Simulation summary

Task: estimate the HSE06 result for dolomite CaMgC2O6 [R-3, #148] (+1.5% strain applied along the [0001] axis).
Answer: calculated Eg^dir 7.611 eV